gaseous PbOCl2⁺, doublet, cation of: dichlorooxolead
functional: ωB97X-D3(BJ)
Hirshfeld charge q(Pb): 0.97 e
Hirshfeld charge q(O): -0.07 e
charge on each chlorine atom by Hirshfeld partitioning: 0.05 e
Hirshfeld spin population on the Pb atom: 0.02
Hirshfeld spin population on the O atom: 1.02
spin population (Hirshfeld) of each chlorine atom: -0.02

gaseous PbOCl⁻, singlet, anion of: chlorooxolead
functional: ωB97X-D3(BJ)
Hirshfeld charge q(Pb): 0.17 e
Hirshfeld charge q(O): -0.65 e
Hirshfeld charge q(Cl): -0.52 e

gaseous PbCl2⁻, doublet, anion of: lead dichloride
functional: ωB97X-D3(BJ)
Hirshfeld charge q(Pb): -0.06 e
charge on each chlorine atom by Hirshfeld partitioning: -0.47 e
Hirshfeld spin population on the Pb atom: 0.91
spin population (Hirshfeld) of each chlorine atom: 0.05

gaseous PbH3⁺, singlet, cation of: lead trihydride
functional: ωB97X-D3(BJ)
Hirshfeld charge q(Pb): 0.92 e
charge on each hydrogen atom by Hirshfeld partitioning: 0.03 e